* Fe2NiB3 (space group Cmcm): r2SCAN magnetic moment per atom 0.42 μB/atom
* tetragonal Mn2Fe2CoNi (space group P4mm), 2/2 superlattice: PBEsol atomic volume 11.2 Å^3/atom
* monoclinic TiPtSiGe (space group P21), 2/2 superlattice: PBEsol mass per unit volume 9.122 g cm⁻³, mean nearest-neighbor separation 2.521 Å, lattice constant a 5.528 Å, cell parameter along the b axis 6.248 Å, lattice parameter c 7.245 Å, angle β between the conventional lattice vectors a and c 90.07 degrees
* NiRuSi4 (space group P4/nmm), 2 + 2 superlattice: LDA electronic density of states near the Fermi level (within about 0.4 eV) 0.358 states/eV per atom
* MgZnCd2Se4 (space group Pc), 2 + 2 superlattice: PBE me* 0.10 m_0
* monoclinic PbGePAs (space group Cm): PET-OMat-S (machine-learned potential) compression modulus 46 GPa
* AlGaAsP (space group Pmm2), 4 + 4 superlattice: PBE me* 0.17 m_0
* rhombohedral GaScAs2 (space group R3m): LDA (remark: doubtful: it includes the strain energy of another functional's geometry) ΔEf -0.47 eV per atom
* trigonal TaWN2 (space group P3m1): LDA atomic volume 12.1 Å^3/atom
* PtTe, sheet, two monolayers stacked with a 180° twist, tellurium above tellurium: r2SCAN electronic density of states near the Fermi level (within about 0.2 eV) 0.446 states/eV per atom
* TaNbC2 (space group P-6m2): MACE-MPA-0 (machine-learned potential) ΔEf -0.44 eV per atom
* orthorhombic SnPbCSi (space group Pmm2), 3/3 superlattice: r2SCAN mass per unit volume 6.700 g cm⁻³, mean nearest-neighbor separation 2.377 Å, lattice constant a 3.997 Å, cell parameter along the b axis 11.93 Å, lattice parameter c 5.709 Å, average distance from Sn to its 4 nearest neighbors 2.420 Å